Simulation summary

With DFT-r2SCAN, we obtain for a (101)-oriented surface of Nb<sub>2</sub>Ti<sub>3</sub>C<sub>5</sub> (C2/m) a vacuum work function of 3.82 eV.

With DFT-HSE06, we obtain for alpha-TiY<sub>2</sub>O<sub>5</sub> a calculated direct gap E<sub>g</sub>^dir of 5.33 eV.

With DFT-PBEsol, we obtain for an isolated Cu solute atom in GaHf<sub>2</sub>N (P6<sub>3</sub>/mmc) a solution enthalpy ΔH<sub>sol</sub> of copper of 0.70 eV, an enthalpy of dissolution per Cu atom at saturation of 0.91 eV, a ΔV per Cu atom of -0.5 Å3 and a change in heat of solution ΔH<sub>sol</sub> on going from the elemental reference to saturation of 0.21 eV.

Calculations on VTaC (P3m1) with r²SCAN+rVV10 yield a shear modulus of elasticity of 127 GPa and an elastic modulus of 327 GPa.

With r²SCAN+U, we obtain for V<sub>8</sub>LuGd<sub>7</sub>F<sub>48</sub> (Fm-3m) (remark: the magnetic order is undecided) a net spin moment of 0.52 μB per atom.

With DFT-r2SCAN, we obtain for K3Ca2RuO6 (C2/m) a calculated band gap E<sub>g</sub> of 1.74 eV.

Calculations on a (101)-oriented surface of NbLa<sub>2</sub>O<sub>5</sub> (Pnma) with DFT-r2SCAN yield a vacuum work function of 2.98 eV.

Calculations on a (0001)-oriented surface of Ga<sub>2</sub>Mo<sub>2</sub>C (P6<sub>3</sub>/mmc) with the study of adsorption in BEEF-vdW (on RPBE's structures) yield a BEEF-vdW ensemble spread of the H* binding energy of 0.10 eV.

Calculations on Nb<sub>6</sub>Ba<sub>4</sub>O<sub>19</sub> (I23) with r²SCAN+rVV10 yield a D<sub>calc</sub> of 5.35 g/cm³, an energy above the convex hull of competing phases of 63 meV per atom and a cohesive energy (E<sub>coh</sub>) of 6.69 eV atom⁻¹.

Calculations on InBi<sub>2</sub>S<sub>4</sub> (R-3m) with r²SCAN+rVV10 yield a D<sub>calc</sub> of 6.26 g/cm³, an energy above the convex hull of competing phases of 125 meV per atom, a cohesive energy (E<sub>coh</sub>) of 3.29 eV atom⁻¹ and a DOS(E<sub>F</sub>) of 0.67 per eV per atom.

Calculations on Mg<sub>4</sub>Te<sub>3</sub>Se (Pm-3m) with DFT-HSE06 yield a calculated band gap E<sub>g</sub> of 1.07 eV.

Calculations on Pr3CuSi3 (Imm2) with r²SCAN+rVV10 yield a V/N of 22.9 Å^3/atom.

With DFT-r2SCAN, we obtain for WTaCsO<sub>6</sub> (Ima2) a hole self-trapping energy of 0.756 eV and a self-trapped hole level depth of 2.10 eV.

With r²SCAN+U+rVV10, we obtain for murdochite-type MnNi<sub>6</sub>O<sub>8</sub> (Fm-3m) (remark: the magnetic order is undecided) a net spin moment of 0.20 μB per atom.

Calculations on Cd<sub>In</sub> in In<sub>3</sub>BiS<sub>4</sub> (Cc) with the study of a defect in HSE06 (on r²SCAN+rVV10's structures) yield a HSE06 donor ionization energy of 0.24 eV, a defect acceptor ionization energy E<sub>A</sub> − E<sub>V</sub> calculated with HSE06 of 0.97 eV and a min(E<sub>T</sub> − E<sub>V</sub>, E<sub>C</sub> − E<sub>T</sub>) for the deepest defect level in HSE06 of 0.24 eV.

Calculations on a (221)-oriented surface of Pd<sub>2</sub>RuTa (P4/mmm) with DFT-r2SCAN yield a surface formation energy of 2.37 J/m2.